First-principles data

Al$_{3}$GaN$_{3}$P (space group Amm2), -0.5% uniaxial strain along [010] by PET-OMat-S+D3(BJ) (machine-learned potential) -> volume 12.7 Å³ per atom
Ga$_{3}$NAs$_{2}$ (space group P3m1), +2.4% biaxial strain in the (10-10) plane by MACE-MPA-0 (machine-learned potential) -> energy relative to the unstrained cell 7.710 meV/atom, mean in-plane stress, positive in tension 2.638 GPa
CaMg2P2O8 (space group P-3) by hybrid DFT (HSE06) -> volume 13.5 Å³ per atom
GaTi$_{3}$C (space group Pm-3m) by rVV10 -> volume 14.6 Å³ per atom
BiScK$_{2}$Te$_{4}$ (space group P2/m) by DFT (r2SCAN) -> static permittivity 19.7
PbGe3 (space group I-42d) by rMS-RPBEl -> calculated band gap 0.00 eV
Ca$_{4}$NAsTe (space group Cmcm) by DFT-PBEsol (remark: without LO-TO splitting) -> top optical phonon 485 cm⁻¹
Zr4PtCu (space group I422) by DFT (r2SCAN) -> volume 19.6 Å³ per atom
HfAu3 (space group I4/mmm) by DFT (r2SCAN) -> resistivity times mean free path, ρλ (in the basal plane) 10.14 10⁻¹⁶ Ω m², resistivity times mean free path, ρλ (along c) 16.25 10⁻¹⁶ Ω m²
Ga$_{2}$BAlN$_{3}$P (space group Pm) by hybrid DFT (HSE06) -> bulk modulus 186 GPa
GeV2C2Sn (space group P3m1) by PET-OMat-S (machine-learned potential) -> lowest optical phonon at the zone centre (negative if imaginary) -26.23 cm⁻¹
HgPb$_{3}$STe$_{3}$ (space group R3m) by optB86b-vdW -> calculated smallest direct gap 0.649 eV